Computed values

famatinite (Cu3SbS4), In-for-Sb substitution, on 1 of 4 sublattice sites / r²SCAN / lattice constant a 5.361 Å / lattice constant c 10.75 Å / mean distance from the doped site to its 4 nearest neighbours 2.463 Å / change in volume per atom -0.293 %
Cu2HgSnSe3Te (Cm, No. 8), neutral antisite Sn on the Hg sublattice, 32-atom host supercell, chemical potentials taken from the elemental phases / r2SCAN+SOC (remark: doubtful: it includes the strain energy of another functional's geometry) / formation energy 0.72 eV
Hf3Si (Pm-3m, No. 221), (111) facet, film thickness 4.9 Å / r²SCAN / density of states within about 0.2 eV of the Fermi level 1.418 states/eV per atom
ordered CdS0.6Te0.4 (Imm2, No. 44), (100) facet, film thickness 4.3 Å / LDA / ionization potential 5.95 eV
Ni6Zn2Ge (P-62m) / GGA-PBEsol / volume 11.3 Å³/atom
Nb3Al2 (P4/mbm, No. 127) / HSE / computed band gap 0.00 eV
BaPt4Si4 (I4/m, No. 87), (100) facet, film thickness 4.2 Å / GGA-PBEsol / surface energy 1.26 J/m2
V3Al (Fm-3m, No. 225) / HSE / computed band gap 0.00 eV [measured: V3Al (A15, Pm-3n): band gap = 0 eV (a metal, no gap)]
ordered Sr2Si0.5Ge0.5F8 (C2/m, No. 12) / PBEsol+D3 (remark: doubtful) / hole mass (harmonic mean over directions) 2.815 m_e
infinite-layer SrCuO2 (P4/mmm, No. 123), La-for-Sr substitution, on 1 of 8 sublattice sites / HISS / density of states within about 0.4 eV of the Fermi level 0.125 states/eV per atom
RbNaSe (P4/nmm, No. 129) / HSEsol / computed band gap 2.77 eV
TlInTiF6 (Cm) / HISS / computed band gap 3.84 eV